Simulation summary

1. Ga3AlAg6La2 (P-6m2, hexagonal): HSE06 volume per atom 21 Å3/atom
2. AgRbF6 (R-3m, rhombohedral), under 1.5 GPa: vdW-DF-cx volume per atom 16 Å3/atom
3. ordered Ga0.5Al0.5Sb (Pmm2, orthorhombic): PET-OMat-S (machine-learned potential) volume per atom 30 Å3/atom
4. HgAs2S4 (C2/m): PBEsol volume per atom 22 Å3/atom
5. CdZnSSe (Cm, monoclinic), +1% isotropic strain within the (001) plane: r2SCAN volume per atom 24 Å3/atom
6. ordered ZnS0.75Se0.25 (I4/mmm, tetragonal): PBEsol volume per atom 16 Å3/atom
7. NaBZrO4 (I-4, tetragonal): HISS volume per atom 14 Å3/atom
8. Sr2Se3 (I4_1md, tetragonal): LDA volume per atom 26 Å3/atom